DFT results

When ScRh₆C₂Te₂ (space group Pm, no. 6) is calculated with r2SCAN, the density of states within about 0.4 eV of the Fermi energy is 0.500 states/eV per atom.

When Sn₄SSe₆Te (space group Pm, no. 6) is calculated with PBE+D3(BJ), the density of states within about 0.4 eV of the Fermi energy is 0.185 states/eV per atom.

When CoNi₃Si₈ (space group C2/m, no. 12) is calculated with r2SCAN, the density of states within about 0.4 eV of the Fermi energy is 0.164 states/eV per atom.

We ran WC on Hf3W5N8 (space group Pmm2) (on the lattice of Hf3Nb5N8) and found that its density of states within about 0.4 eV of the Fermi energy is 0.289 states/eV per atom.

When Pt₄S₃Se₂Te₃ (space group P3m1, no. 156) is calculated with LDA, the density of states within about 0.4 eV of the Fermi energy is 0.556 states/eV per atom.

We ran rVV10 on WRe3O12 (space group Pmm2) (remark: doubtful) and found that its density of states within about 0.4 eV of the Fermi energy is 0.363 states/eV per atom.

We ran PBE+D3(BJ) on titanium diselenide (space group Pa3̄, no. 205) (at 2 GPa) and found that its density of states within about 0.4 eV of the Fermi energy is 0.734 states/eV per atom and its enthalpy difference with respect to the octahedral 1T structure is 287.2 meV per atom.

We ran PBEsol on RuCoNi₂Si₈ (space group P2/m, no. 10) (-1% biaxial strain in the (001) plane) and found that its density of states within about 0.4 eV of the Fermi energy is 0.247 states/eV per atom.

We ran PBEsol on RuTa3O8 (space group R-3) (remark: doubtful: the average over energy may be far from the value at the Fermi level itself, and can even change the other way) and found that its density of states within about 0.4 eV of the Fermi energy is 0.451 states/eV per atom.

We ran PBEsol on In₆P₂As₃Sb (space group P3m1, no. 156) (+1% biaxial strain in the (0001) plane) and found that its density of states within about 0.4 eV of the Fermi energy is 0.462 states/eV per atom, its ΔE vs. the undeformed cell is 1.629 meV per atom and its avg. in-plane stress (+ = tension) is 1.004 GPa.

When NbWMo₂Se₈ (space group Pmm2, no. 25) (-1.6% biaxial strain in the (010) plane) is calculated with GFN1-xTB (tight binding), the density of states within about 0.4 eV of the Fermi energy is 0.304 states/eV per atom, the ΔE vs. the undeformed cell is 4.722 meV per atom and the avg. in-plane stress (+ = tension) is -2.621 GPa.

When Ti3VO8 (space group Cmmm) (+1.2% biaxial strain in the (001) plane) is calculated with TPSS (remark: doubtful), the density of states within about 0.4 eV of the Fermi energy is 0.262 states/eV per atom and the spin polarization near the Fermi level is 90.48 %.

When NbTi₃O₈ (space group C2/m, no. 12) is calculated with PBEsol (remark: doubtful), the density of states within about 0.4 eV of the Fermi energy is 0.350 states/eV per atom.

We ran PBEsol on PtNiSi₂ (space group Pm, no. 6) (+1.5% shear strain between [100] and [010]) and found that its density of states within about 0.4 eV of the Fermi energy is 0.288 states/eV per atom, its ΔE vs. the undeformed cell is 0.893 meV per atom and its shear stress component is 1.410 GPa.

We ran PBEsol on BaMnSO₂ (space group P4/mmm, no. 123) (remark: doubtful: the average over energy may be far from the value at the Fermi level itself, and can even change the other way) and found that its density of states within about 0.4 eV of the Fermi energy is 0.373 states/eV per atom.

We ran PBEsol on Fe₅Pd (space group P3̄m1, no. 164) (remark: not the ground state) and found that its density of states within about 0.4 eV of the Fermi energy is 1.328 states/eV per atom, its spin polarization near the Fermi level is -47.72 % and its maximum local spin moment is 2.737 μB.